Task: estimate the DFT-HSE06 result for a Zn dopant on a Ga site in wurtzite gallium(III) nitride (space group P63mc) (charge 0, spin 1/2, about Cs symmetry, nucleus: Ga with 4 N at 1.93 to 1.95 Å, 1.95 Å from the atom with the most spin) (remark: the isotropic part lacks core polarization).
Answer: ⁶⁹Ga isotropic hyperfine coupling -85.4 MHz and axial hyperfine coupling constant b of ⁶⁹Ga (with A∥ = a + 2b) 1.28 MHz

Q: What does DFT-HSE06 give for an As dopant on an O site in β-gallia (space group C2/m) (charge +2, spin 1/2, on the O site with 3 Ga at a mean 1.91 Å, about C1 symmetry, nucleus: Ga with 4 O at 1.82 to 1.89 Å, 3.06 Å from the atom with the most spin) (remark: this charge is never the stable one; the isotropic part lacks core polarization)?
A: The ⁶⁹Ga isotropic hyperfine coupling is -22.7 MHz and the axial hyperfine coupling constant b of ⁶⁹Ga (with A∥ = a + 2b) is 0.74 MHz.

Q: What does PBEsol on HSE06 geometries give for a pair made of a N dopant on an O site and a Li dopant on a Zn site in indium gallium zinc oxide (InGaZnO4) (space group P2/m) (Ga and Zn ordered in rows, charge +3, spin 1/2, on the O site with 2 Ga and 2 Zn at a mean 1.99 Å, about C1 symmetry, nucleus: Ga with 5 O at 1.84 to 2.11 Å, 2.67 Å from the atom with the most spin) (remark: the isotropic part lacks core polarization)?
A: The ⁶⁹Ga isotropic hyperfine coupling is 69.4 MHz and the axial hyperfine coupling constant b of ⁶⁹Ga (with A∥ = a + 2b) is 4.34 MHz.